Simulation summary

stannite copper cadmium tin selenide [I-42m, No. 121], -1% uniaxial strain along [100] / DFT-HSE06 / computed minimum vertical band gap: 0.636 eV; vs observed: unstrained Cu2CdSnSe4 (stannite, I-42m): band gap = 0.9 eV (298 K)
Sn$_{2}$YLaSb$_{2}$O$_{12}$ [P31m, No. 157], +2.25% biaxial strain in the (0001) plane, other dimensions held / DFT-r2SCAN (remark: doubtful) / m$_{h}$* (harmonic average over directions): 3.436 m0
platinum [R-3m, No. 166], -2% biaxial strain in the (0001) plane / MEAM (force field) / E$_{strain}$: 14.68 meV atom⁻¹ / mean in-plane normal stress in the tension-positive convention: -8.123 GPa
CO2 [P21/c] / HLE17 (remark: doubtful) / m$_{h}$* (harmonic average over directions): 4.076 m0
Al$_{3}$Ga$_{4}$As$_{7}$ [R3, No. 146] / LAK (remark: doubtful: the result may owe much to the strain of another method's geometry) / effective mass of electrons: 0.11 m0
WGeO$_{4}$ [P4/mmm, No. 123], at 6 GPa / DFT-PBEsol / near-Fermi-level density of states (DOS, window half-width ≈ 0.2 eV): 0.522 states/eV per atom
SbGaF$_{6}$ [R-3, No. 148] / DFT-PBEsol (remark: doubtful) / m$_{h}$* (harmonic average over directions): 2.278 m0
Fe4PdAl5 [P4/mmm] / rMS-RPBEl / net magnetic moment μ: 0.17 μ_B/atom
In$_{3}$Ni$_{2}$ [P-3m1, No. 164] / SG4 / near-Fermi-level density of states (DOS, window half-width ≈ 0.2 eV): 0.337 states/eV per atom
Sn$_{2}$CdPbS$_{4}$ [P2/m, No. 10] / DFT-PBEsol / lowest zone-centre optic mode frequency (negative when imaginary): 33.89 cm-1
AlRbS$_{2}$ [Immm, No. 71] / PET-OMat-S+D3(BJ) (machine-learned potential) / mean atomic volume: 27.8 Å³/atom
CH$_{7}$Ga$_{3}$O [P-1, No. 2] / rVV10 / d$_{max}$ from Ga to its first coordination shell: 1.757 angstrom
Ti$_{2}$WTaC$_{4}$ [C2/m, No. 12] / DFT-r2SCAN / near-Fermi-level density of states (DOS, window half-width ≈ 0.2 eV): 0.331 states/eV per atom
epsilon-elemental iron / DFT-PBEsol / ρ$_{calc}$: 9.472 g/cc / average distance from each atom to its closest neighbor: 2.376 angstrom / a-axis lattice constant: 2.428 angstrom / c: 3.836 angstrom / average Fe-site bond length (12 nearest neighbors): 2.402 angstrom; vs observed: Fe (cubic): density = 7.87 g/cm³
Nb3Zr2W3 [Immm], +2.4% shear strain between [100] and [001] / DFT-HSE06 / near-Fermi-level density of states (DOS, window half-width ≈ 0.2 eV): 0.776 states/eV per atom / E$_{strain}$: 2.116 meV atom⁻¹ / stress in shear: 1.523 GPa
Zr3VCN3 [P4/mmm] / PBEsol+DMFT (remark: not the ground state) / computed band gap: 0.00 eV